Q: What does r²SCAN + T-matrix and Boltzmann transport give for Pt on a lattice site (Pt_Si) in diamond cubic silicon (electrically neutral) (remark: this method missed its lab check; rough, as its electronic state depends on the k-points; rough, as an atom is too loosely held to be harmonic)?
A: The κ_lat(300 K) at a defect concentration of 1×10¹⁷ cm⁻³ is 157 W/(m K), the phonon thermal conductivity at room temperature and a defect density of 1 × 10¹⁸ cm⁻³ is 134 W/(m K), the κ_ph (T = 300 K, n_def = 1 × 10¹⁹ cm⁻³) is 82.1 W/(m K), the lattice thermal conductivity κ_L (300 K, 1e20 defects/cm³) is 27.8 W/(m K) and the lattice part of the thermal conductivity at room temperature with 1 × 10²¹ defects per cm³ is 4.90 W/(m K).

Q: What does r²SCAN+rVV10 give for the etch step (*N)2Si(OH)2 + H2O(g) → (*N)Si(OH)3 + *NH (H2O breaking the Si-N back bond, with a neighbouring group of the surface as the proton's relay; once the site has reacted with 1 H2O; the site also has a dative bond to *NH2) on β-Si₃N₄(0001) slab capped with 6.0 NH₂/nm² and 6.0 NH/nm² (A_cell = 1.50 nm²)?
A: The vacuum-aligned HOMO level of the starting slab is -4.41 eV and the pre-reaction lowest unoccupied energy level of the slab with respect to vacuum is -0.59 eV.

Q: What does RPBE//rev-vdW-DF2 give for an overlayer of F atoms on the mixed Si/Ti termination of C54-type TiSi₂(131) (axes chosen so that a < b < c) (slab cell with a surface area of 1.11 nm²) (remark: not checked against measurements; the surface itself rearranges; at best metastable in rev-vdW-DF2)?
A: The mean reaction energy per adsorbate for forming the adlayer from F₂(g), at 16.3 nm⁻² is -3.35 eV.

Task: estimate the PBE0-D3(BJ)/SMD//B3LYP-D4 with 12 explicit outer waters result for the aqueous-phase deprotonation [Ti(OH)(H₂O)₅]³⁺ → [TiO(H₂O)₅]²⁺ + H⁺ (remark: the same calculation in ωB97M-V/SMD missed its lab check; the method's mean absolute error on like measurements is 2.2 log units).
Answer: acid dissociation constant (pKa) at 25 °C -3.0